Computed values

a-InGaZnO (In:Ga:Zn = 1:2:1), O atom (bonded to 2 Ga and 1 Zn; 2.91 Å from the defect) at an O vacancy holding one H (charge +1; as H on metal; the missing O was bonded to 1 In, 1 Ga and 1 Zn; nearest metals Ga at 1.8 Å, In at 2.1 Å, Zn at 2.5 Å, Ga at 2.8 Å and Zn at 3.4 Å) by HSE06 on r2SCAN geometries (remark: such values missed their lab check; a learned potential made the glass) → ¹⁷O NMR quadrupolar coupling parameter C_Q 5.37 MHz
m-HfO₂, carbon-strontium pair (C(O)–Sr(Hf)), charge -1, at a 3-fold site of O, C1 symmetry, local vibrational mode: the only one, mainly a stretch of O-C by PBEsol at r2SCAN's lattice (remark: its lab check passed, but had no case like this) → harmonic wavenumber 897 1/cm
TaCl₅ adsorbed on α-cristobalite SiO₂(101) with a mixed termination of 2.4 trimethylsiloxy and 2.4 OH nm⁻², intact molecule, surface coverage 0.61 nm^-2 by r2SCAN+rVV10 (remark: distant slab atoms move, so it may depend on the cell's size; one of several forms of this termination) → net QTAIM charge of the adsorbate -0.05 e, shift in the local vacuum level above the surface upon adsorption 0.40 eV
cubic Ir in Fm3̄m, Cd_Ir at the (111) intrinsic stacking fault by DFT-r2SCAN → net atomic charge of Cd from Bader analysis, site nearest the fault plane 0.62 e, distance between cadmium and its closest atom, for Cd on the site nearest the fault plane 2.766 Å, Bader charge of Cd far from the fault 0.62 e, nearest-neighbor distance of Cd far from the fault 2.762 Å, relaxation volume far from the fault 3.9 Å3
aqueous [GeF5(OH)]²⁻, octahedral, singlet by B3LYP-D4/C-PCM with no outer waters → largest harmonic wavenumber 3807 1/cm
gaseous tris(dimethylamido)(isopropyl)tin (Sn(iPr)(NMe2)3), C atom (bonded to H, 2 C and Sn), free gas-phase molecule by r2SCAN+rVV10 → r(C-H) 1.09 Å, bond length d(C-C) 1.53 Å, r(C-Sn) 2.17 Å
substrate-free 1L h-BN with one adsorbed Y atom by r2SCAN+rVV10 (remark: not checked against measurements) → binding energy of the free neutral atom to the sheet (positive if bound) 0.67 eV
MgZn2-type LuOs₂, single-crystalline, (0001) top surface, I ∥ [112̄0], specularity parameter p = 0 at all surfaces by r2SCAN + a Boltzmann size-effect model (remark: not checked against measurements; its bulk resistivity comes from a calculation that missed its lab check; the mean free path is too short for Boltzmann transport to be reliable) → 295 K resistivity of a 5 nm-thick film 130 uOhm cm, 295 K resistivity of a 10 nm-thick film 123 uOhm cm, 295 K resistivity of a 20 nm-thick film 120 uOhm cm
low-density a-InGaZnO₄ model with ρ = 4.75 g·cm⁻³, Ga atom (bonded to 4 O; 2.82 Å from the defect) at interstitial H (charge +1; as a hydroxyl; nearest metals In at 2.8 Å, In at 2.8 Å, Ga at 2.8 Å, In at 2.9 Å and Ga at 2.9 Å) by LAK on r2SCAN geometries (remark: such values missed their lab check; a learned potential made the glass) → ⁷¹Ga quadrupolar coupling constant C_Q 20.6 MHz
indium zinc oxide (amorphous, 1 In per 5 Zn), Zn atom (bonded to 4 O; 2.93 Å from the defect) at an O vacancy (charge +2; the missing O was bonded to 3 In; nearest metals In at 2.1 Å, In at 2.3 Å, In at 2.9 Å, Zn at 2.9 Å and Zn at 3.1 Å) by HSE06 on r2SCAN geometries (remark: such values missed their lab check; a learned potential made the glass; includes a lasting rearrangement of the glass) → ⁶⁷Zn quadrupolar coupling constant C_Q -22.4 MHz
gas-phase reaction TaCl4 → TaCl3 + Cl by RPBE//PBE0-D3(BJ) (remark: a ground state's spin is unsure) → reaction enthalpy Δ_rH at T = 298 K 405.8 kJ mol⁻¹
Al(C₂H₅)F₂* → Al(C₂H₅)F* + F* on the Al-terminated RuAl(100) surface by rev-vdW-DF2 (remark: this method missed its lab check) → activation energy (E_a) relative to the adsorbed reactant state 1.06 eV, E_TS − E(gas-phase reactant) -1.44 eV
hexagonal La₂O₃, zinc substituting for lanthanum, each chemical potential set to the energy per atom of the pure element by DFT-HSE06 (remark: a hybrid suits this metal reservoir poorly; not checked against measurements) → defect formation energy with E_F halfway between the VBM and CBM 5.71 eV, most stable charge state with the Fermi level at midgap -1 e, defect formation energy of the +1 charge state for E_F at the valence band edge 5.68 eV, defect formation energy of the -1 charge state for E_F at the valence band edge 8.35 eV, defect formation energy of the -3 charge state for E_F at the valence band edge 17.50 eV
Al₂O₃(0001) (α phase, bare surface), ligand transfer O* + NbCl5 → O-NbCl4* + Cl*, which hands Cl to a top Al atom (originally bonded to 3 O), lateral cell area of 1.37 nm² by HSE06-D3(BJ)//r2SCAN+rVV10 (remark: not checked against measurements; a higher saddle may lie on the way) → activation energy from the adsorbed state 0.12 eV, TS energy relative to separated reactants -3.17 eV, E_a,rev 0.63 eV, overall energy barrier (largest energy rise from any state to any later state) 0.12 eV
amorphous Si3N4 with 4.3 NH2 and 4.3 NH per nm², bis(ethylcyclopentadienyl)ruthenium adsorbed on a full inhibitor layer of benzotriazole (bound by benzotriazole + NH2* → C6H4N3* + NH3; 3.4 per nm²), less one molecule per cell,, 1.16 nm² cell, gas at 10 Pa by transition-state theory on r2SCAN+rVV10 (remark: not checked against measurements; one patch of a glass that a learned potential made; the slab has a lower form; with estimated vibrations) → log10 θ_eq of the intact molecule at 250 °C, neglecting reactions -4.6
a-InGaZnO (In:Ga:Zn = 3:1:1), O vacancy (charge +1; the missing O was bonded to 4 In; nearest metals In at 1.9 Å, In at 2.1 Å, In at 2.3 Å, In at 2.8 Å and Zn at 3.8 Å) by LAK on r2SCAN geometries (remark: not checked against measurements; a learned potential made the glass; the structure isn't a minimum in HSE06; this form is never the stable one in HSE06) → second-moment width √M_2 of the full In, Ga and H ESR hyperfine envelope 227.9 mT, residual In, Ga and H hyperfine-induced ESR width without the dominant nucleus (SD of the full spectrum about its centre) 86.6 mT, spin participation ratio (as a fraction of a cell of about 170 atoms) 0.058
silicon oxidation by aqueous H₂O₂ in the cluster approximation (Si-Si bond of SiH₂(OH)-SiF₃), 3 additional explicit water molecules, 1 M etchant, stepwise oxidation by ωB97M-V/C-PCM//B3LYP-D4 (remark: this method missed its lab check) → ΔG‡(25 °C, largest rise from reactants or any earlier minimum) 56.3 kJ mol⁻¹, log10 of the reaction rate per bond in 1/s from the Eyring equation at 25 °C with 1 M etchant 2.9
the gas-phase reaction AlH2(MeCp) → AlH3 + cyclo[C(CH2)CHCHCHCH] by rev-vdW-DF2//PBE0-D3(BJ) (remark: the same calculation in ωB97M-V missed its lab check on main-group barriers; the saddle lies below the separated products; a bond opens before this saddle, over an unknown barrier) → activation enthalpy at 298 K (one step) 161.0 kJ mol⁻¹
the gas-phase dissociative ionization e⁻ + SnH3(OSiMe3) → SnH3⁺ + OSiMe3 + 2 e⁻ by B2GP-PLYP-D3(BJ)//ωB97X-D3(BJ) (remark: not checked against measurements) → thermodynamic energy threshold E_thr at 0 K 11.73 eV
tetragonal Zr₂Sb in I4/mmm, r2SCAN-relaxed structure by DFT-r2SCAN → Fermi velocity averaged over the Fermi surface 4.69 ×10⁵ m/s
one H atom captured in an O vacancy in a-InSnZnO_x (In:Sn:Zn = 3:1:2), per-site values, averaged by DD-PBE0 (remark: a learned potential made the glass; not checked against measurements) → energy change per H on filling the vacancy from H₂ gas (negative if energy is released), charge state 0 when empty and +1 when filled, E_F = E_C -0.30 eV, energy change per H on filling the vacancy from H₂ gas (negative if energy is released), charge state +2 when empty and +1 when filled, E_F = E_C -0.28 eV
GaN, magnesium-hydrogen pair (Mg(Ga)–Hᵢ), charge 0, Cs symmetry, local vibrational mode: the 3rd highest of 4, a bend or wag of H across its bond to N by PBEsol at r2SCAN's lattice → harmonic wavenumber 961 1/cm
the gas-phase abstraction SnCl4 + CH3 → SnCl3 + CH3Cl by transition-state theory with Eckart tunneling on PBE0-D3(BJ)//ωB97X-D3(BJ) → log10 k_HPL at 100 °C (k in cm³/molecule/s) -16.5, log10 k_HPL at 200 °C (k in cm³/molecule/s) -15.6, log10 k_HPL at 300 °C (k in cm³/molecule/s) -15.0, log10 k_HPL at 400 °C (k in cm³/molecule/s) -14.6
interfacial F at coincident Rh(111)/w-AlN(0001̄) (N-terminated), one solute per 0.75 nm² of interface, lattice-matched at 4:3 surface cells with a 30° twist, mismatch strain of -0.1% and -0.1% taken up by AlN by DFT-r2SCAN (remark: not checked against measurements; an idealized interface, with no sites tried inside the AlN) → solute segregation energy to the lowest-energy site from a substitutional site in bulk Rh (negative if bound) -1.73 eV
AlN, beryllium-vacancy pair (Be(Al)–V(Al)), net spin moment: 1 μB for charge +1, 0 μB for charge 0, metastable defect configuration for charge 0 by HISS (remark: the same atoms are lower as another defect; such values missed their lab check) → lattice relaxation energy in charge state +1, starting from the relaxed structure of charge state 0 0.89 eV, Huang–Rhys S of the final charge state +1 after a vertical transition at the geometry of charge state 0 13, effective phonon energy ħΩ in charge state +1, along the +1/0 configuration coordinate 60 meV, lattice relaxation energy in charge state 0, starting from the relaxed structure of charge state +1 0.93 eV, Huang–Rhys S of the final charge state 0 after a vertical transition at the geometry of charge state +1 13, effective phonon energy ħΩ in charge state 0, along the +1/0 configuration coordinate 64 meV
gas-phase reaction BBr3(SMe2) → BBr3 + Me2S by a collision-limit estimate on ωB97M-V//PBE0-D3(BJ) (remark: not checked against measurements) → upper-limit estimate of log10(k_∞ / s⁻¹) at T = 200 °C 9.6, upper-limit estimate of log10(k_∞ / s⁻¹) at T = 300 °C 11.1, upper-limit estimate of log10(k_∞ / s⁻¹) at T = 400 °C 12.2
non-crystalline SiOₓ of composition x = 1.5 (Si₄₄O₆₆ cell), reaction Si-O + HF → Si-F + H-O of one molecule with one Si-O bond, at one 1.65 Å bond picked for a low product, with the attacked Si bonded to 2 O and 2 Si, and the leaving O to 2 Si at an angle of 153° to the bond, in the product by r2SCAN+rVV10 (remark: the glass is a bond-switching model) → distance of the departing oxygen atom from the attacked silicon atom 3.10 Å, distance from the molecule-derived F to the attacked Si site 1.61 Å, r(F_mol···H_transferred) 3.49 Å, leaving O–transferred H separation 0.97 Å
orthorhombic Y₃Ge₄ in Cmcm, r2SCAN-optimized geometry with lattice parameters a < b < c by r2SCAN + SOC → areal ballistic conductance for transport normal to the (001) plane 0.272 ×10¹⁵ S/m², areal ballistic conductance for transport normal to the (100) plane 0.286 ×10¹⁵ S/m², areal ballistic conductance for transport normal to the (010) plane 0.222 ×10¹⁵ S/m², areal ballistic conductance for transport normal to the (110) plane 0.281 ×10¹⁵ S/m², areal ballistic conductance for transport normal to the (101) plane 0.285 ×10¹⁵ S/m², areal ballistic conductance for transport normal to the (011) plane 0.230 ×10¹⁵ S/m²
Sr-doped rutile TiO₂ with 1 Sr replacing Ti and 1 O vacancy per 8 formula units, lowest-energy config. found, stress = 0, SG Cm, ideal rutile axes, a ≤ b by DFT-PBEsol (remark: not checked against measurements) → a-axis length 4.945 Å, lattice parameter b 4.945 Å, unit cell parameter c 2.988 Å, V per formula unit 35.92 Å3, maximum deviation of the cell angles from 90° 10.4 degrees
CdS in P63mc, interstitial H at the I2 stacking fault on (0001), charge +1 by DFT-r2SCAN (remark: not checked against measurements) → minimum segregation energy over sites in the planar fault, for the side of the polar fault on which the defect has the lower energy, negative if bound to the fault 0.003 eV, dopant segregation energy at the most favorable site near the fault, taken from the side of the polar fault with the lower dopant energy, negative values meaning segregation is favored -0.012 eV
gallium zinc oxide (amorphous, 2 Ga per 1 Zn), O atom (bonded to 1 Ga and 2 Zn at 1.83 to 1.95 Å), pristine structure from quench run 2 by LAK on r2SCAN geometries (remark: such values missed their lab check; a learned potential made the glass) → ¹⁷O NMR quadrupolar coupling parameter C_Q 5.37 MHz
Σ13 (001) twist grain boundary in fcc Cu by DFT-PBEsol (remark: the same calculation in r2SCAN missed its lab check) → grain boundary formation energy 0.773 J/m^2